First-principles data

hybrid DFT (HSE06) predicts that a thin film exposing the (10-10) face of Zr3CoNi2Al3 (thickness ≈ 12 Å, indices referred to the ordered cell) has a density of electronic states g(E) within roughly 0.2 eV on either side of the Fermi level of 0.525 states/eV per atom.
DFT-LDA gives the (11-20) surface of Ca3InO (space group P63/mmc) (13.7 Å film) a density of electronic states g(E) within roughly 0.2 eV on either side of the Fermi level of 0.661 states/eV per atom.
optB86b-vdW predicts that HfTiN2 (space group C2/m) has a computed band gap Eg of 0.00 eV.
r²SCAN+rVV10 predicts that a nickel substitutional on iron in Fe3Te8 (space group R-3) (substitution level 1/9) (remark: doubtful) has a spin polarization around the Fermi energy of 12.62 %.
DFT (r2SCAN) gives BaCaGa6SiGe (space group Amm2) a volumetric mass density of 5.440 g/cm³, a mean distance to the closest neighbouring atom of 2.717 Å, a unit-cell parameter a of 6.479 Å, a cell length b of 6.496 Å, a cell parameter along the c axis of 10.10 Å and an average distance from Ba to its 18 nearest neighbors of 3.487 Å.
DFT (PBEsol) gives a bromine substitutional on selenium (next to 1 Mg, 3 Pb and 2 Sn) in MgPb2SnSe4 (space group P-1) (substitution level 1/16) a substitutional energy of 0.17 eV.
DFT (PBEsol) predicts that KGaH2 (space group Cmcm) (remark: without LO-TO splitting) has a highest phonon wavenumber at q = 0 (without LO–TO splitting) of 1607 cm⁻¹.
DFT-LDA gives Cd substituting for Au in AuAg (space group P-6m2) (12.5% Cd) a density of electronic states g(E) within roughly 0.4 eV on either side of the Fermi level of 0.278 states/eV per atom.
DFT (PBEsol) predicts that a (0001) film of Ti4In3 (about 12 Å thick ({0001} on the underlying hexagonal axes), with Mg for the outermost In) has a mean distance to the closest neighbouring atom of 2.819 Å, a vertical height h between the lowest and highest atoms of 9.764 Å and a distance from a substituted site to the nearest host atom in the film of 2.961 Å.
optPBE-vdW gives the Cs2TlVSe4 (1 0 0) surface (space group I-42m) (12.7-Å-thick slab) an IP of 5.30 eV.
DFT (PBEsol) gives a gold substitutional on silver (next to 6 Ag and 6 Co) in Co5Ag2Cu (space group P3m1) (dopant: Au, 25%) a density of electronic states g(E) within roughly 0.4 eV on either side of the Fermi level of 0.894 states/eV per atom, a spin polarization around the Fermi energy of -59.90 %, a net spin magnetization integrated over the cell of 16.17 μB and a highest spin magnetic moment among all atomic sites of 1.731 μB.
hybrid DFT (HSE06) gives Pb substituting for Al (site 3 of 3) in Al4CO4 (space group Cmc21) (12.5% Pb) a unit-cell parameter a of 5.879 Å, a cell length b of 8.566 Å, a cell parameter along the c axis of 9.395 Å, a ⟨d⟩ from the doped site to its 4 NNs of 2.297 Å and an atomic volume change ΔΩ/Ω0 of 5.863 %.
hybrid DFT (HSE06) predicts that a titanium substitutional on iron in tavorite-type FeSO4F (space group C2/c) (substitution level 1/4) (remark: not the ground state; doubtful: it includes the strain energy of another functional's geometry) has a substitutional energy of -3.91 eV.
HSE12s gives a thin film exposing the (0001) face of Pt2Cu (approximately 13 Å thick, with Ni on the outermost Pt sites) a computed band gap Eg of 0.00 eV.
mTASK gives a boron substitutional on carbon in SrCF (space group C2/m) (substitution level 1/8) a net spin magnetization integrated over the cell of 0.999 μB and a highest spin magnetic moment among all atomic sites of 0.457 μB.
DFT (PBEsol) gives a neutral Cu vacancy in IrCu2Al3 (space group P4/mmm) (24-atom cell) a density of electronic states g(E) within roughly 0.4 eV on either side of the Fermi level of 0.321 states/eV per atom.
DFT (r2SCAN) predicts that a hafnium substitutional on yttrium in delafossite YCuO2 (space group R-3m) (substitution level 1/7) (remark: doubtful) has a substitutional energy of 2.02 eV.
HISS gives the Pd2NiAu (10-10) surface (space group R-3m) (4.0-Å-thick slab) (remark: doubtful: it includes the strain energy of another functional's geometry) a γ_surf of 1.46 J/m².
PET-MAD-S 1.6 (machine-learned potential) predicts that the RaCoO6At (11-20) surface (space group P312) (10.4-Å-thick slab) has a γ_surf of 0.89 J/m².
DFT (PBEsol) gives S substituting for O (2-fold site) in In2Ti2O7 (space group C2/m) (1 in 21) a substitutional energy of 3.80 eV.
SevenNet-0 (machine-learned potential) gives the Mg4Cu5Zn (1 1 0) surface (space group P4/mmm) (6.5-Å-thick slab) a γ_surf of 0.86 J/m².
DFT (PBEsol) predicts that a manganese substitutional on tungsten in TiWCo3Al3 (space group P-4m2) (substitution level 1/4) has a substitutional energy of -0.58 eV.
hybrid DFT (HSE06) predicts that the Nb4InC2Se (11-20) surface (space group P-6m2) (4.8-Å-thick slab) has a computed band gap Eg of 0.00 eV.
MACE-MPA-0 (machine-learned potential) predicts that Pd7In (space group I4/mmm) has a Voigt–Reuss–Hill shear modulus of 45.85 GPa, a VRH Young's modulus of 124.0 GPa, an elastic tensor component C11 of 174.8 GPa, an elastic tensor component C12 of 118.1 GPa, an elastic tensor component C13 of 126.6 GPa and an elastic tensor component C33 of 167.7 GPa.
DFT (r2SCAN) predicts that the Hf2CN (0 0 1) surface (space group I41/amd) (9.1-Å-thick slab) (remark: doubtful) has a work function φ of 2.80 eV.
hybrid DFT (HSE06) predicts that a neutral aluminum antisite on the indium site (site 2 of 2) in InAl2As3 (space group P1) (24-atom cell, μi = μi(pure element)) (remark: doubtful: it includes the strain energy of another functional's geometry) has a formation energy E_f of -0.61 eV.
DD-PBE0 gives a sulfur substitutional on oxygen in Rb2PdN2O4Cl2 (space group Cmce) (substitution level 1/16) a computed largest energy gap near the Fermi level of 4.864 eV and a computed highest occupied to lowest unoccupied eigenvalue gap of 4.864 eV.
mBEEF gives the ZrV2Ru3 (1 1 0) surface (space group P4/mmm) (6.3-Å-thick slab) (remark: doubtful: it includes the strain energy of another functional's geometry) a γ_surf of 2.48 J/m².
HSE12s predicts that the (001) surface of Ba3Sr (space group Cmcm) (6.8 Å film) (remark: doubtful: it includes the strain energy of another functional's geometry) has a γ_surf of 0.31 J/m².
OFR2 gives Cs2PtP2 (space group Cmcm) a computed largest energy gap near the Fermi level of 0.936 eV and a computed highest occupied to lowest unoccupied eigenvalue gap of 0.936 eV.
BEEF-vdW gives a neutral missing bismuth atom (site 1 of 2) in Bi3InS6 (space group Cmc21) (40-atom cell, μi = μi(pure element)) (remark: doubtful: it includes the strain energy of another functional's geometry) a formation energy E_f of 3.39 eV.
SevenNet-l3i5 (machine-learned potential) predicts that Ba2LaRuS5O (space group I4mm) (remark: not the ground state; doubtful: the cell and its end members may not have kept one structure) has a mixing energy relative to Ba2LaRuO6 and Ba2LaRuS6 in the Fm-3m structure of 8.120 meV/atom.